Computed values

formula	case	functional	remark	overall activation barrier E_a (not ZPE-corrected) [eV]
boron outdiffusion at the ruthenium (10-11) surface	1.5 B atoms/nm², from its most stable site 2.15 to 4.3 Å deep to that up to 2.15 Å deep	r²SCAN+rVV10 on rescaled rev-vdW-DF2 geometries	not checked against measurements	1.72